Simulation summary

tetragonal LaFe2Ge2 [I4/mmm], +0.8% [100] uniaxial strain; r²SCAN; atomic volume: 17.2 Å3/atom
trigonal Ga5AlP4As2 [P3m1], +2% [11-20] uniaxial strain; HSE06; atomic volume: 21.8 Å3/atom
orthorhombic RbCsAuBi [Ama2]; r²SCAN; atomic volume: 42.4 Å3/atom
trigonal Sc2LiGa3 [P3m1]; r²SCAN; atomic volume: 17.8 Å3/atom